ScPd4Pt (space group Cmmm) was studied in DFT (r2SCAN), where its scandium 3d density of states at the Fermi energy per eV per scandium atom equals 0.16, its palladium 4d density of states at the Fermi energy per eV per palladium atom equals 0.91 and its platinum 5d density of states at the Fermi energy per eV per platinum atom equals 1.04.